DFT results

crystal & space group & case & functional & remark & isotropic ¹⁷⁷Hf hyperfine coupling a [MHz] & axial ¹⁷⁷Hf hyperfine coupling b (A∥ = a + 2b) [MHz] \\
\hline
m-hafnium oxide & - & F–La defect pair (F_O–La_Hf), charge -1, spin 1/2, on the O site with 3 Hf at a mean 2.08 Å, about C1 symmetry, nucleus: Hf with 7 O at 2.07 to 2.25 Å, 3.17 Å from the atom with the most spin & DFT-HSE06 & hardly checked against measurements for such a metal; this charge is never the stable one; the orbital term is left out, and may be large; the isotropic part lacks core polarization & -19.5 & 6.43 \\
HfZrO4 & Pc & Al on Hf's site next to Ta on Hf's site, polar orthorhombic phase, Hf and Zr in alternate (001) planes, charge +1, spin 1/2, about C1 symmetry, nucleus: Hf with 7 O at 2.05 to 2.27 Å, 3.72 Å from the atom with the most spin & PBEsol on HSE06 geometries & the isotropic part lacks core polarization & -7.48 & 0.17 \\